At the r2SCAN level, orthorhombic CaYCo [No. 63] (spins alternating (100) planes) shows a ρ of 3.672 g/cm³ and a mean NN distance of 2.884 Å.
At the rVV10 level, triclinic C₂₄H₁₀F₂₄N₁₀Ir₂ [No. 2] shows a ρ of 2.516 g/cm³, a mean NN distance of 1.309 Å, a unit-cell parameter a of 9.283 Å, a b lattice parameter of 9.301 Å, a length of lattice vector c of 10.62 Å and a mean distance d_avg of the 6 nearest atoms from the Ir site of 2.153 Å.
According to r2SCAN, Ag4Ba2SrCaBi4 [C2/m] has a ρ of 7.475 g/cm³, a mean NN distance of 3.065 Å, a unit-cell parameter a of 19.58 Å, a b lattice parameter of 4.929 Å, a length of lattice vector c of 8.540 Å and an angle between the a and c axes of the conventional cell of 115.8 deg.
At the r2SCAN level, ZrGa6 [Fm-3m] shows a ρ of 6.502 g/cm³, a mean NN distance of 2.844 Å, a unit-cell parameter a of 8.044 Å and a mean distance d_avg of the 10 nearest atoms from the Ga site of 2.844 Å.